Relaxed structures from a DFT study of an ordered monolayer of the phosphonic acid C18H39O3P (R-PO(OH)2 → RPO3H* + H*, R = octadecyl, H* on a surface anion) on bare monoclinic ZrO2(001)

They can include metastable forms, forms that only their symmetry keeps from distorting, and reference structures, such as a clean host or a free molecule. Many lattices were held, and may come from another functional. Learned potentials proposed many of the starting structures, and made any amorphous part.

A slab (18 C, 39 H, 19 O, 1 P and 8 Zr atoms), relaxed in rev-vdW-DF2 with the first 6 atoms held:
85
Lattice="5.1277 0 0 0 5.2321 0 0 0 54" pbc="T T F"
O 4.068 3.734 1
O 1.314 1.067 1.239
Zr 2.827 5.001 1.896
Zr 0.121 2.426 2.085
O 1.55 3.726 2.686
O 3.697 1.302 2.989
O 3.971 3.985 3.598
O 0.928 1.581 3.994
Zr 2.513 2.825 4.505
Zr 4.819 0.212 4.836
O 1.261 4.183 5.342
O 3.253 1.302 5.775
O 3.652 3.876 6.21
O 0.498 0.988 6.708
Zr 2.123 4.992 7.173
Zr 4.386 2.384 7.516
O 0.881 3.594 8.009
O 2.834 1.312 8.445
O 3.249 3.97 8.872
O 0.06 1.572 9.382
Zr 1.715 2.753 9.827
Zr 4.038 0.154 10.23
O 0.559 4.223 10.695
H 1.511 0.245 10.963
O 2.208 0.979 10.966
O 3.132 3.424 11.459
O 4.528 1.306 12.047
H 0.379 3.951 12.291
P 3.901 2.607 12.563
O 5.039 3.563 13.109
H 1.949 1.821 13.639
C 2.856 2.34 13.997
H 2.073 4.359 13.993
H 3.395 1.638 14.661
C 2.504 3.649 14.719
H 3.428 4.117 15.1
H 0.669 2.824 15.514
H 0.467 0.074 15.573
C 1.513 3.445 15.866
C 0.972 4.77 16.402
H 1.814 0.186 16.715
H 1.998 2.876 16.684
H 4.043 1.219 17.24
H 4.296 3.938 17.267
C 5.126 4.606 17.569
C 4.555 0.698 18.075
H 0.258 1.365 18.378
H 0.51 4.086 18.404
H 2.518 2.395 18.937
H 2.745 5.108 18.934
C 3.582 0.533 19.242
C 3.022 1.856 19.764
H 4.091 0 20.069
H 3.859 2.51 20.081
H 1.206 1.03 20.606
H 0.983 3.547 20.63
C 2.043 1.683 20.925
C 1.483 3.002 21.456
H 2.546 1.14 21.751
H 2.319 3.653 21.779
H 4.793 2.171 22.289
H 4.563 4.685 22.318
C 0.5 2.823 22.612
C 5.066 4.142 23.144
H 1.001 2.279 23.438
H 0.774 4.794 23.464
H 3.022 0.594 24.015
H 3.249 3.313 23.983
C 4.087 3.964 24.303
C 3.531 0.052 24.837
H 4.371 0.703 25.149
H 4.59 3.418 25.126
H 1.521 1.757 25.721
H 1.716 4.466 25.689
C 2.56 5.111 26.005
C 2.017 1.202 26.543
H 3.065 4.563 26.825
H 2.862 1.84 26.868
H 0.183 0.411 27.375
H 0.005 2.945 27.446
C 1.034 1.037 27.704
C 0.517 2.372 28.238
H 1.526 0.475 28.519
H 1.346 2.998 28.608
H 4.931 2.233 29.066

A slab (18 C, 39 H, 19 O, 1 P and 8 Zr atoms), relaxed in rev-vdW-DF2 with the first 6 atoms held:
85
Lattice="5.1277 0 0 0 5.2321 0 0 0 54" pbc="T T F"
O 4.068 3.734 1
O 1.314 1.067 1.239
Zr 2.827 5.001 1.896
Zr 0.121 2.426 2.085
O 1.55 3.726 2.686
O 3.697 1.302 2.989
O 3.969 3.984 3.6
O 0.932 1.577 3.989
Zr 2.511 2.826 4.506
Zr 4.819 0.214 4.834
O 1.253 4.176 5.351
O 3.256 1.303 5.772
O 3.646 3.879 6.214
O 0.507 1.003 6.695
Zr 2.118 4.994 7.177
Zr 4.384 2.383 7.512
O 0.864 3.615 8.031
O 2.837 1.315 8.438
O 3.242 3.964 8.876
O 0.077 1.549 9.36
Zr 1.704 2.752 9.834
Zr 4.058 0.135 10.222
O 0.55 4.201 10.738
H 1.533 0.232 10.991
O 2.232 0.961 10.961
O 3.119 3.428 11.461
O 4.581 1.342 12.008
H 0.329 3.953 12.441
P 3.857 2.579 12.557
O 4.934 3.553 13.21
H 1.756 1.935 13.344
C 2.703 2.14 13.867
H 3.457 0.121 13.998
H 2.542 3.033 14.497
C 3.121 0.912 14.689
H 2.222 0.522 15.2
H 5.073 1.684 15.257
H 0.032 4.47 15.6
C 4.213 1.17 15.729
C 4.691 5.102 16.378
H 3.832 1.866 16.502
H 3.814 4.529 16.74
H 1.369 0.731 17.223
H 1.633 3.459 17.215
C 0.541 0.065 17.537
C 1.118 3.978 18.049
H 0.033 0.595 18.366
H 0.29 3.307 18.35
H 3.189 2.311 18.875
H 2.912 4.823 18.922
C 2.088 4.144 19.218
C 2.673 2.822 19.714
H 1.85 2.145 20.015
H 1.569 4.651 20.055
H 4.742 1.152 20.562
H 4.472 3.665 20.576
C 3.646 2.992 20.88
C 4.228 1.675 21.393
H 3.404 1.004 21.705
H 3.13 3.511 21.712
H 0.897 2.535 22.241
H 1.188 0.029 22.251
C 0.076 1.861 22.555
C 0.667 0.552 23.077
H 4.688 2.385 23.384
H 4.975 5.108 23.39
H 2.452 1.433 23.93
H 2.767 4.162 23.941
C 1.637 0.75 24.242
C 2.238 4.679 24.767
H 1.112 1.27 25.068
H 1.424 3.995 25.075
H 4.015 0.339 25.626
H 4.351 3.072 25.633
C 3.204 4.883 25.935
C 3.811 3.581 26.457
H 2.674 0.164 26.762
H 2.999 2.891 26.757
H 0.791 1.952 27.348
H 0.448 4.471 27.336
C 4.765 3.781 27.636
C 0.235 2.47 28.147
H 4.573 1.784 28.494
H 4.225 4.288 28.457
H 0.931 2.637 28.985

A slab (18 C, 39 H, 19 O, 1 P and 8 Zr atoms), relaxed in rev-vdW-DF2 with the first 6 atoms held:
85
Lattice="5.1277 0 0 0 5.2321 0 0 0 54" pbc="T T F"
O 4.068 3.734 1
O 1.314 1.067 1.239
Zr 2.827 5.001 1.896
Zr 0.121 2.426 2.085
O 1.55 3.726 2.686
O 3.697 1.302 2.989
O 3.969 3.984 3.6
O 0.932 1.579 3.989
Zr 2.51 2.828 4.506
Zr 4.819 0.215 4.832
O 1.252 4.177 5.351
O 3.256 1.306 5.773
O 3.646 3.882 6.214
O 0.508 1.005 6.693
Zr 2.119 4.997 7.176
Zr 4.386 2.385 7.51
O 0.865 3.617 8.029
O 2.839 1.316 8.438
O 3.243 3.967 8.876
O 0.082 1.549 9.356
Zr 1.706 2.756 9.832
Zr 4.06 0.14 10.22
O 0.553 4.204 10.734
H 1.536 0.237 10.991
O 2.235 0.966 10.962
O 3.121 3.434 11.463
O 4.587 1.35 12.002
H 0.338 3.959 12.431
P 3.866 2.586 12.554
O 4.946 3.561 13.204
H 1.777 1.923 13.356
C 2.724 2.146 13.873
H 3.518 0.143 14.023
H 2.554 3.045 14.493
C 3.169 0.935 14.706
H 2.281 0.533 15.226
H 5.101 1.769 15.256
H 0.151 4.564 15.608
C 4.262 1.229 15.736
C 4.789 5.18 16.385
H 3.864 1.915 16.511
H 3.935 4.576 16.75
H 1.428 0.888 17.23
H 1.807 3.632 17.218
C 0.631 0.185 17.543
C 1.267 4.124 18.053
H 0.098 0.688 18.373
H 0.471 3.414 18.352
H 3.425 2.564 18.866
H 3.014 5.055 18.933
C 2.228 4.331 19.223
C 2.881 3.037 19.709
H 2.094 2.314 20.001
H 1.682 4.802 20.064
H 5.04 1.475 20.539
H 4.631 3.965 20.585
C 3.842 3.245 20.879
C 4.492 1.953 21.374
H 3.704 1.233 21.669
H 3.297 3.723 21.717
H 1.54 0.414 22.209
H 1.104 2.895 22.256
C 0.32 2.169 22.547
C 0.98 0.882 23.043
H 0.197 0.152 23.327
H 4.896 2.641 23.384
H 2.701 1.84 23.944
H 3.168 4.597 23.884
C 1.924 1.102 24.225
C 2.595 5.052 24.717
H 1.819 4.311 24.989
H 1.359 1.562 25.059
H 4.297 0.792 25.637
H 4.809 3.564 25.569
C 3.528 0.043 25.908
C 4.211 3.997 26.395
H 3.443 3.24 26.642
H 2.953 0.488 26.744
H 1.288 2.499 27.284
H 0.747 4.98 27.364
C 5.112 4.217 27.61
C 0.67 2.937 28.086
H 5.056 2.177 28.383
H 4.509 4.644 28.433
H 1.327 3.123 28.95

A slab (18 C, 39 H, 19 O, 1 P and 8 Zr atoms), relaxed in rev-vdW-DF2 with the first 6 atoms held:
85
Lattice="5.1277 0 0 0 5.2321 0 0 0 54" pbc="T T F"
O 4.068 3.734 1
O 1.314 1.067 1.239
Zr 2.827 5.001 1.896
Zr 0.121 2.426 2.085
O 1.55 3.726 2.686
O 3.697 1.302 2.989
O 3.98 3.992 3.585
O 0.904 1.608 4.031
Zr 2.532 2.816 4.493
Zr 4.815 0.199 4.849
O 1.306 4.224 5.295
O 3.235 1.287 5.781
O 3.682 3.844 6.177
O 0.431 0.887 6.805
Zr 2.135 4.966 7.143
Zr 4.398 2.403 7.534
O 0.974 3.465 7.887
O 2.82 1.293 8.456
O 3.286 3.985 8.809
O 5.082 1.792 9.573
Zr 1.753 2.744 9.841
Zr 3.876 0.248 10.151
O 0.64 4.452 10.445
H 1.21 5.114 10.935
O 2.365 1.225 11.019
O 3.028 3.777 11.401
O 4.463 0.135 12.606
P 3.755 4.023 12.752
H 4.512 1.897 12.879
O 4.81 2.851 12.984
H 1.534 0.565 13.674
H 1.808 3.266 13.86
C 2.613 3.969 14.141
C 2.031 0.099 14.542
H 2.854 0.773 14.843
H 3.16 3.519 14.988
H 5.101 1.799 15.374
H 0.21 4.518 15.377
C 1.04 5.177 15.696
C 0.471 1.268 16.206
H 1.302 1.925 16.532
H 1.535 4.647 16.535
H 3.794 0.413 17.046
H 3.514 2.919 17.06
C 4.617 1.082 17.364
C 4.029 2.391 17.887
H 5.126 0.554 18.194
H 4.849 3.065 18.205
H 2.237 1.513 18.728
H 1.926 4.017 18.721
C 3.05 2.197 19.044
C 2.445 3.503 19.555
H 3.566 1.681 19.878
H 3.257 4.188 19.869
H 0.657 2.621 20.401
H 0.341 5.127 20.39
C 1.467 3.307 20.713
C 0.86 4.613 21.224
H 1.672 0.067 21.537
H 1.987 2.795 21.548
H 3.898 1.015 22.079
H 4.195 3.739 22.069
C 5.012 4.417 22.384
C 4.417 0.492 22.907
H 0.108 1.169 23.221
H 0.403 3.895 23.213
H 2.337 2.13 23.778
H 2.623 4.853 23.753
C 3.444 0.294 24.069
C 2.857 1.6 24.601
H 3.68 2.272 24.915
H 3.963 4.997 24.893
H 1.063 0.735 25.45
H 0.79 3.247 25.482
C 1.888 1.403 25.767
C 1.308 2.711 26.304
H 2.406 0.87 26.589
H 2.134 3.376 26.621
H 4.632 1.868 27.147
H 4.387 4.399 27.222
C 0.339 2.518 27.47
C 4.916 3.837 28.011
H 0.853 1.969 28.281
H 0.602 4.482 28.382
H 4.209 3.676 28.84

A slab (36 C, 78 H, 54 O, 2 P and 24 Zr atoms), relaxed in rev-vdW-DF2 with the first 18 atoms held:
194
Lattice="-10.2553 5.2321 0 -5.1277 -5.2321 0 0 0 54" pbc="T T F"
O -11.315 -1.499 1
O -6.187 -1.498 1
O -11.315 3.734 1
O -14.069 1.067 1.239
O -8.942 1.067 1.239
O -3.814 1.067 1.239
Zr -12.556 -0.231 1.896
Zr -7.429 -0.231 1.896
Zr -2.301 -0.231 1.896
Zr -5.007 -2.806 2.085
Zr -10.134 2.426 2.085
Zr -5.007 2.426 2.085
O -8.705 -1.506 2.686
O -3.577 -1.506 2.686
O -8.705 3.726 2.686
O -6.558 -3.93 2.989
O -11.686 1.302 2.989
O -6.558 1.302 2.989
O -11.402 -1.247 3.584
O -6.27 -1.231 3.57
O -11.41 3.971 3.601
O -9.312 1.569 3.973
O -4.219 1.623 4.024
O -4.241 -3.615 4.073
Zr -7.722 -2.405 4.486
Zr -2.618 -2.398 4.533
Zr -7.728 2.819 4.483
Zr -10.556 0.213 4.83
Zr -5.43 0.211 4.821
Zr -5.458 -5.059 4.869
O -3.803 -0.935 5.291
O -8.968 4.179 5.321
O -8.978 -1.057 5.351
O -7.024 -3.916 5.793
O -12.139 1.285 5.804
O -6.978 1.317 5.753
O -6.557 -1.352 6.136
O -1.473 -1.38 6.218
O -11.696 -1.346 6.183
O -9.71 1.028 6.647
O -4.755 -4.456 6.809
O -4.685 0.913 6.85
Zr -8.042 -0.147 7.103
Zr -13.265 -0.268 7.166
Zr -3.078 -0.328 7.247
Zr -5.899 -2.879 7.448
Zr -10.98 2.357 7.525
Zr -5.762 2.51 7.531
O -4.017 -2.082 7.649
O -9.306 3.515 8.001
O -9.324 -1.451 8.061
O -7.266 1.346 8.445
O -7.45 -3.961 8.477
O -12.527 1.23 8.536
O -6.885 -1.209 8.702
O -12.071 -1.29 8.787
O -1.722 -1.37 8.868
O -10.019 1.486 9.309
O -5.223 -3.463 9.449
O -4.093 -0.596 9.618
O -5.012 1.968 9.56
Zr -3.469 -2.507 9.749
Zr -8.408 -2.204 9.901
Zr -8.531 2.792 9.879
Zr -5.955 0.253 9.951
Zr -11.185 0.01 10.09
Zr -1.288 0.218 10.059
O -9.491 4.718 10.373
O -9.525 -0.84 10.823
O -7.531 1.24 11.036
O -12.155 1.697 11.116
O -6.677 -1.471 11.236
O -2.688 1.353 11.175
H -14.31 -0.411 11.301
O -12.367 -1.293 11.377
H -8.176 0.666 11.505
H -3.431 0.806 11.564
O -1.584 -1.127 11.718
O -4.351 -2.395 11.809
O -9.814 2.47 11.805
P -11.305 2.686 12.041
H -6.818 3.284 11.964
O -5.02 0.094 12.063
P -5.445 -1.389 12.222
H -11.633 0.17 13.069
H -6.716 -3.693 13.208
C -11.744 2.234 13.721
H -12.825 2.446 13.794
C -6.042 -1.747 13.887
H -6.98 -1.168 13.983
C -11.463 0.746 13.993
C -6.291 -3.246 14.123
H -7.479 3.47 14.073
H -5.321 -3.751 14.292
H -10.401 0.604 14.258
H -11.222 2.901 14.427
H -2.654 -0.245 14.476
H -5.329 -1.323 14.615
H -13.418 0.453 14.856
H -8.226 -3.072 15.079
C -12.323 -1.387 15.075
C -12.375 0.141 15.061
H -8.413 1.342 15.085
C -7.247 -3.552 15.281
H -11.286 -1.731 15.255
C -2.313 0.171 15.445
H -1.325 -0.293 15.643
H -3.668 -2.21 15.709
H -9.162 3.594 15.928
H -12.127 0.543 16.062
C -8.136 1.7 16.097
C -8.131 3.227 16.109
H -6.873 -3.109 16.225
H -9.416 -0.803 16.189
H -4.292 0.166 16.332
H -7.111 1.322 16.282
C -3.288 -0.251 16.546
C -3.38 -1.773 16.684
H -4.723 -4.187 16.82
H -2.371 -2.178 16.899
H -10.114 1.499 16.943
C -9.091 1.118 17.136
H -7.859 3.584 17.121
C -9.122 -0.407 17.181
H -5.315 2.368 17.336
H -8.101 -0.794 17.37
H -5.365 -1.862 17.549
H -2.978 0.19 17.513
C -4.424 -3.797 17.813
C -4.355 -2.27 17.751
H -10.866 4.219 17.905
H -13.663 1.032 17.996
H -11.091 -0.538 18.067
H -8.815 1.505 18.137
C -10.137 -2.461 18.321
C -10.074 -0.938 18.251
H -9.122 -2.865 18.508
H -6.35 0.336 18.489
H -6.394 -3.943 18.701
H -4.062 -1.871 18.741
C -5.376 -4.344 18.875
C -10.555 4.592 18.9
H -11.855 2.123 19.007
H -9.534 4.194 19.063
H -9.771 -0.539 19.239
H -6.977 2.67 19.218
C -5.964 2.26 19.4
C -6.038 0.737 19.473
H -7.397 -1.693 19.648
H -5.025 0.329 19.656
H -2.259 -0.805 19.805
H -5.073 -3.97 19.872
C -1.237 -1.202 19.968
C -11.54 2.503 19.998
H -12.876 0.042 20.137
H -10.518 2.106 20.16
H -8.003 0.64 20.375
H -5.652 2.661 20.383
C -7.066 -1.295 20.627
C -6.99 0.228 20.554
H -6.05 -1.705 20.789
H -3.245 1.503 20.805
H -3.239 -2.878 20.915
H -0.927 -0.826 20.962
C -12.537 0.426 21.119
C -12.475 1.952 21.075
H -11.518 0.018 21.265
H -8.719 3.215 21.284
H -6.675 0.627 21.538
H -9.013 -1.396 21.566
C -7.996 -1.807 21.726
C -8.071 -3.332 21.794
H -4.269 -0.561 21.933
H -7.059 -3.741 21.987
H -14.475 0.308 22.072
H -12.156 2.331 22.065
C -13.457 -0.104 22.219
C -8.406 3.603 22.273
H -9.751 1.146 22.41
H -7.394 3.19 22.451
H -7.661 -1.411 22.704
H -4.919 1.792 22.661
C -3.973 -0.145 22.91
C -3.91 1.382 22.859
H -2.989 -0.573 23.163
H -13.112 0.281 23.198
H -10.371 3.498 23.164
C -9.363 3.079 23.345
C -9.438 1.553 23.386
H -8.455 1.113 23.623
H -4.697 -0.501 23.66
H -3.61 1.778 23.847
H -10.156 1.199 24.143
H -9.048 3.464 24.333

A slab (36 C, 78 H, 54 O, 2 P and 24 Zr atoms), relaxed in rev-vdW-DF2 with the first 18 atoms held:
194
Lattice="-10.2553 5.2321 0 -5.1277 -5.2321 0 0 0 54" pbc="T T F"
O -11.315 -1.499 1
O -6.187 -1.498 1
O -11.315 3.734 1
O -14.069 1.067 1.239
O -8.942 1.067 1.239
O -3.814 1.067 1.239
Zr -12.556 -0.231 1.896
Zr -7.429 -0.231 1.896
Zr -2.301 -0.231 1.896
Zr -5.007 -2.806 2.085
Zr -10.134 2.426 2.085
Zr -5.007 2.426 2.085
O -8.705 -1.506 2.686
O -3.577 -1.506 2.686
O -8.705 3.726 2.686
O -6.558 -3.93 2.989
O -11.686 1.302 2.989
O -6.558 1.302 2.989
O -6.278 -1.255 3.593
O -11.397 -1.233 3.574
O -11.413 3.988 3.584
O -4.197 -3.657 3.98
O -9.343 1.613 4.024
O -4.23 1.611 4.05
Zr -7.741 -2.397 4.522
Zr -2.609 -2.41 4.489
Zr -7.719 2.822 4.484
Zr -5.457 -5.007 4.828
Zr -10.554 0.205 4.836
Zr -5.444 0.181 4.856
O -3.854 -1.056 5.337
O -8.928 -0.953 5.295
O -8.996 4.178 5.322
O -7.033 -3.939 5.802
O -12.117 1.311 5.767
O -7.014 1.305 5.796
O -11.698 -1.362 6.136
O -6.576 -1.375 6.2
O -1.464 -1.347 6.181
O -4.62 -4.208 6.654
O -4.708 0.85 6.783
O -9.793 0.928 6.84
Zr -13.248 -0.2 7.076
Zr -8.112 -0.267 7.206
Zr -3.016 -0.26 7.186
Zr -10.978 2.449 7.516
Zr -5.847 2.381 7.48
Zr -5.868 -2.856 7.553
O -9.167 -1.907 7.756
O -4.216 -1.697 8.034
O -9.416 3.736 8.037
O -12.5 1.286 8.433
O -7.399 -3.978 8.539
O -7.394 1.3 8.503
O -12.11 -1.261 8.667
O -1.869 -1.315 8.778
O -6.89 -1.266 8.86
O -4.922 -3.752 9.338
O -5.097 1.791 9.457
O -10.302 1.905 9.534
Zr -8.497 -2.394 9.824
Zr -8.528 2.914 9.849
Zr -3.435 -2.458 9.917
O -9.42 -0.561 9.875
Zr -11.284 0.149 9.898
Zr -0.933 -0.054 10.081
Zr -6.324 0.337 10.203
O -4.328 -0.558 10.417
H -8.762 0.495 10.731
O -9.505 4.369 10.818
O -8.127 1.242 11.031
O -12.708 1.127 11.107
O -7.038 -3.748 11.201
O -11.759 -1.685 11.195
H -4.008 -0.374 11.328
O -2.062 -1.401 11.363
H -13.43 0.509 11.398
O -6.832 -1.336 11.483
O -4.716 -2.798 11.825
O -9.305 -2.195 11.834
P -6.221 -2.654 12.022
O -5.861 1.237 12.138
H -11.936 3.271 12.061
P -5.645 2.759 12.175
H -11.442 0.151 12.821
H -7.562 -0.274 13.728
H -12.488 2.155 13.723
H -7.688 -3.162 13.805
C -6.613 -2.92 13.753
C -11.16 -1.766 13.789
C -11.052 -0.231 13.778
H -9.993 0.073 13.83
H -6.053 -3.83 14.034
H -7.069 3.156 14.007
H -5.328 -1.254 14.345
H -10.509 -2.224 14.554
H -10.962 2.408 14.607
C -6.27 -1.735 14.671
H -3.064 -0.791 14.701
C -7.392 -0.699 14.733
C -11.975 1.967 14.686
H -12.885 0.022 14.894
C -11.864 0.452 14.882
H -8.508 1.827 14.87
H -8.327 -1.217 15.025
H -6.195 0.962 15.419
H -1.556 -0.631 15.616
H -6.08 -2.124 15.688
C -2.58 -1.05 15.665
C -7.109 0.421 15.729
H -3.522 -2.99 15.846
H -3.936 1.407 15.784
C -12.752 2.661 15.805
H -11.425 0.231 15.874
C -8.27 1.405 15.867
H -9.349 3.965 15.946
H -9.176 0.855 16.184
H -7.073 3.069 16.566
H -7.547 -3.673 16.685
H -6.884 -0.015 16.724
C -3.438 1.127 16.734
C -3.341 -0.396 16.82
H -12.284 2.415 16.779
H -9.928 -1.667 16.9
H -4.361 -0.822 16.872
C -8.001 2.538 16.854
H -5.064 -4.338 17
C -9.147 3.544 16.952
H -10.073 3.017 17.252
H -13.062 -0.034 17.64
C -9.425 -1.959 17.844
H -8.408 -1.523 17.793
H -2.85 -0.673 17.775
C -14 -0.547 17.929
C -4.194 1.749 17.91
H -7.804 2.109 17.857
C -4.875 -4.754 18.01
H -10.788 0.466 18.012
H -5.212 1.316 17.96
H -5.92 -2.167 18.08
H -0.683 -0.03 18.311
H -3.652 -3.098 18.674
H -9.273 0.614 18.911
H -3.694 1.459 18.855
H -8.689 4.264 18.938
C -4.583 -3.61 18.981
C -10.181 -1.347 19.025
C -10.289 0.177 18.958
C -5.714 -2.588 19.085
H -11.197 -1.785 19.075
H -11.662 2.6 19.109
H -6.801 -0.026 19.201
H -6.644 -3.102 19.395
H -4.502 -0.916 19.727
H -4.382 -4.031 19.987
H -9.679 -1.636 19.969
H -10.139 2.748 19.995
C -5.415 -1.448 20.057
C -11.051 0.793 20.132
C -11.156 2.316 20.054
H -2.229 -0.459 20.231
C -6.562 -0.448 20.198
H -12.067 0.356 20.18
H -7.654 2.102 20.294
H -7.474 -0.983 20.528
H -5.357 1.231 20.839
H -5.177 -1.872 21.053
H -0.689 -0.354 21.094
H -10.552 0.51 21.08
C -1.715 -0.763 21.165
C -6.267 0.695 21.169
C -11.903 2.943 21.231
H -2.674 -2.701 21.28
C -7.421 1.689 21.296
H -8.525 4.231 21.344
H -8.131 -3.504 21.371
H -8.333 1.149 21.619
H -11.366 -1.85 21.943
H -6.032 0.277 22.168
H -11.411 2.643 22.177
C -7.61 -3.837 22.285
H -6.595 -3.405 22.262
C -7.15 2.843 22.262
H -3.454 -0.536 22.428
C -2.428 -0.13 22.361
C -8.317 3.827 22.354
H -9.229 3.278 22.654
H -12.306 0.328 23.033
H -8.141 -3.403 23.147
H -1.915 -0.438 23.291
C -13.198 -0.251 23.324
H -6.932 2.436 23.268
H -14.053 0.444 23.352
H -13.035 -0.624 24.348

A slab (48 O and 24 Zr atoms), relaxed in rev-vdW-DF2 with the first 18 atoms held:
72
Lattice="-10.2553 5.2321 0 -5.1277 -5.2321 0 0 0 54" pbc="T T F"
O -11.315 -1.499 1
O -6.187 -1.498 1
O -11.315 3.734 1
O -14.069 1.067 1.239
O -8.942 1.067 1.239
O -3.814 1.067 1.239
Zr -12.556 -0.231 1.896
Zr -7.429 -0.231 1.896
Zr -2.301 -0.231 1.896
Zr -5.007 -2.806 2.085
Zr -10.134 2.426 2.085
Zr -5.007 2.426 2.085
O -8.705 -1.506 2.686
O -3.577 -1.506 2.686
O -8.705 3.726 2.686
O -6.558 -3.93 2.989
O -11.686 1.302 2.989
O -6.558 1.302 2.989
O -11.417 -1.254 3.597
O -6.288 -1.259 3.643
O -11.426 3.991 3.593
O -9.296 1.544 3.94
O -4.196 -3.663 3.986
O -4.181 1.537 3.966
Zr -7.732 -2.453 4.535
Zr -2.63 -2.404 4.513
Zr -7.747 2.809 4.482
Zr -5.467 -5.007 4.838
Zr -10.553 0.223 4.8
Zr -5.383 0.183 4.85
O -9.028 -1.108 5.371
O -9.044 4.136 5.364
O -3.924 -1.145 5.485
O -7.06 -4.022 5.707
O -12.097 1.296 5.72
O -6.958 1.27 5.732
O -11.771 -1.378 6.193
O -1.475 -1.358 6.172
O -6.616 -1.418 6.332
O -9.643 1.101 6.593
O -4.59 -4.126 6.724
O -4.545 1.096 6.681
Zr -8.117 -0.22 7.098
Zr -13.328 -0.291 7.156
Zr -2.951 -0.205 7.23
Zr -11.009 2.372 7.456
Zr -5.863 2.404 7.452
Zr -5.689 -2.779 7.803
O -9.551 -1.374 8.08
O -9.595 3.829 8.167
O -12.396 1.105 8.305
O -7.299 1.234 8.338
O -4.452 -1.157 8.445
O -7.14 -4.078 8.452
O -1.911 -1.511 8.709
O -12.178 -1.414 8.901
O -7.146 -1.34 9.077
O -10.093 1.517 9.335
O -4.865 1.631 9.371
O -4.84 -3.559 9.568
Zr -0.549 -0.226 9.849
Zr -8.916 -2.037 9.856
Zr -8.425 2.552 9.881
Zr -6.02 0.114 10.058
Zr -11.549 0.326 10.071
Zr -3.334 -1.973 10.291
O -9.256 4.084 10.807
O -10.072 -0.906 10.885
O -2.052 -0.524 11.039
O -7.367 1.241 10.994
O -12.587 1.647 11.047
O -4.898 -1.009 11.175
